Calculated properties

transition-state theory on HSE06-D3(BJ)//r²SCAN+rVV10 gives MoO2Cl2 adsorbed on a full inhibitor layer of pinacolborane (bound by HBpin + H* → BC6H12O2* + H2; 2.8 per nm²), less one molecule per cell, on a-SiO₂ (4.1 OH/nm²) (1.45 nm² cell) (remark: not checked against measurements; one patch of a glass that a learned potential made; the slab has a lower form; with estimated vibrations) a molecular desorption activation energy from the local Arrhenius slope at 400 °C of 0.62 eV, a log10 of the first-order rate constant for molecular desorption in s⁻¹ at 250 °C of 10.4, a log10 of the first-order rate constant for molecular desorption in s⁻¹ at 400 °C of 11.8 and a log10 of the first-order rate constant for molecular desorption in s⁻¹ at 550 °C of 12.6.
transition-state theory on r²SCAN+rVV10 predicts that tricarbonyl(1,3-cyclohexadiene)ruthenium adsorbed on β-Si₃N₄(0001) with 6.0 OH/nm² and 6.0 NH/nm² (1.50 nm² cell) (remark: not checked against measurements; the slab has a lower form) has a molecular desorption activation energy from the local Arrhenius slope at 250 °C of 0.58 eV, a log10 of the desorption prefactor of the molecularly adsorbed species in s⁻¹ at 250 °C of 18.0, a log10 of the first-order rate constant for molecular desorption in s⁻¹ at 150 °C of 11.1 and a log10 of the first-order rate constant for molecular desorption in s⁻¹ at 250 °C of 12.4.